Computed values

Compound; Space group; System; Method; Result
VNb₈; #139; -; DFT (r2SCAN); enthalpy of formation 0.01 eV/atom
Mg2CdCl6; P-31m; (0001) surface; r²SCAN+rVV10; surface energy σ 0.10 J/m^2